Sn4As3S (Cmmm) was studied in r2SCAN+rVV10, where its DOS within ~0.4 eV of EF equals 0.390 states/eV per atom.